| compound | space group | system | theory | ionisation energy [eV] |
|---|---|---|---|---|
| Cu2FeSiSe4 | I-42m | (110) surface, ending in Se over 2 Cu, from the bulk band edges | r2SCAN | 5.60 |
| magnesium manganese oxide Mg4MnO5 | No. 12 | (201) surface plane, outermost layer half a layer of Mn, subsurface O, from the bulk band edges | r²SCAN+U | 3.62 |
| CuGeO3 | No. 148 | (11-20) surface plane, outermost layer O, subsurface O and Ge, from the bulk band edges | HSE06 | 8.71 |
| tungsten molybdenum sulfide W3MoS8 | No. 187 | (0001) surface plane, outermost layer S, subsurface W, S, S, W, S, S and Mo, from the bulk band edges | r²SCAN+rVV10 | 5.31 |
| Zn2GeSiN4 | No. 82 | (110) surface plane, outermost layer N, subsurface ZnSi, from the bulk band edges | r2SCAN | 6.51 |
| Cu2CdSnTe3S | Cm | (010) surface, ending in Cu over 2 Te, from the bulk band edges | HSE06 | 5.68 |
| monoclinic NiP2 | C2/c | (20-1) surface, ending in P over Ni, from the bulk band edges | HSE06 | 5.74 |
| Sr3SbP | No. 62 | (001) surface plane, outermost layer 2 Sr, subsurface Sr, from the bulk band edges | r²SCAN+rVV10 | 3.13 |
| LaNiSb | F-43m | (110) surface, ending in LaNiSb over LaNiSb, from the bulk band edges | HSE06 | 3.45 |
| AlI3O9 | No. 173 | (11-20) surface plane, outermost layer half a layer of Al, subsurface O, from the bulk band edges | HSE06 | 8.79 |
| strontium platinum sulfide SrPt2S4 | No. 11 | (010) surface plane, outermost layer half a layer of PtS2, subsurface SrPtS2, from the bulk band edges | r2SCAN | 5.86 |
| Ba3CaSb2O9 | C2/c | (100) surface, ending in half a plane of O over half a plane of O and O, from the bulk band edges | HSE06 | 6.99 |
| KH3S2O8 | No. 14 | (001) surface plane, outermost layer H, subsurface O (out of KO2), half a layer of S2O2, 2 O, H, O, H, O, O, S, KO (out of KO2) and H, from the bulk band edges | r2SCAN | 7.37 |
| magnesium zinc selenide MgZnSe2 | No. 122 | (101) surface plane, outermost layer half a layer of Se, subsurface Zn, from the bulk band edges | r²SCAN+rVV10 | 6.99 |
| barium strontium tin oxide Ba4SrSn5O15 | No. 123 | (100) surface plane, outermost layer Sn5O10, subsurface Ba4SrO5, from the bulk band edges | HSE06 | 6.45 |
| Sr2CoN2 | I4/mmm | (110) surface, ending in Sr2CoN2 over Sr2CoN2, from the bulk band edges | r2SCAN | 3.61 |
| iridium phosphide IrP2 | No. 14 | (001) surface plane, outermost layer P, subsurface P and Ir, from the bulk band edges | HSE06 | 5.59 |
| CaCTeO5 | No. 61 | (010) surface plane, outermost layer O, subsurface Ca, from the bulk band edges | r2SCAN | 6.80 |
| CaSi2O5 | No. 2 | (100) surface plane, outermost layer O, subsurface Si, O and O, from the bulk band edges | r2SCAN | 7.30 |
| potassium thallium oxide KTlO | No. 12 | (001) surface plane, outermost layer K, subsurface O, from the bulk band edges | HSE06 | 2.87 |
| barium strontium hafnium oxide BaSrHf2O6 | No. 121 | (110) surface plane, outermost layer O, subsurface Hf2O2, from the bulk band edges | r2SCAN | 5.89 |
| MgCu2SiS4 | No. 31 | (120) surface plane, outermost layer CuS, subsurface Mg, S and S, from the bulk band edges | HSE06 | 5.75 |
| beta-SnB4O7 | - | (100) surface plane, outermost layer B, subsurface 2 O, from the bulk band edges | r2SCAN | 6.84 |
| ZrSe2O6 | No. 14 | (010) surface plane, outermost layer O, subsurface O, from the bulk band edges | HSE06 | 7.68 |